First-principles data

PBEsol+D3(BJ) predicts that the (010) surface of ordered In0.8Ga0.2As0.6Sb0.4 [No. 8] (4.4 Å thick film) (remark: doubtful: it includes the strain energy of another functional's geometry) has a surface energy σ of 0.66 J m-2.